Simulation summary

LaMnZn2 in P4/mmm, no spin by PBE → density of states within about 0.4 eV of the Fermi level 1.480 states/eV per atom, energy relative to the ferromagnetic start 1015 meV per Mn atom